{"compound": "4H-SiC", "system": "defect pair of a vanadium-on-Si substitution and a S-on-C substitution, 4H polytype, charge +2, spin 1/2, on the quasi-cubic site of C and the quasi-cubic site of Si, about Cs symmetry, nucleus: Si with 4 C at 1.86 to 1.93 Å, 2.67 Å from the atom with the most spin, mean of 2 alike", "method": "PBEsol on HSE06 geometries", "remark": "the isotropic part lacks core polarization", "isotropic ²⁹Si hyperfine parameter A_iso [MHz]": -35.5, "anisotropic ²⁹Si hyperfine constant b (A∥ = a + 2b) [MHz]": -1.35}
{"compound": "Si", "system": "defect pair of a substitutional Te dopant and a substitutional Sb dopant, charge 0, spin 1/2, about C3v symmetry, nucleus: Si with 4 Si at 2.36 Å, 4.48 Å from the atom with the most spin, mean of 3 alike", "method": "DD-PBE0 on HSE06 geometries", "remark": "the cell is far too small for this state; the isotropic part lacks core polarization", "isotropic ²⁹Si hyperfine parameter A_iso [MHz]": -15.7, "anisotropic ²⁹Si hyperfine constant b (A∥ = a + 2b) [MHz]": -0.12}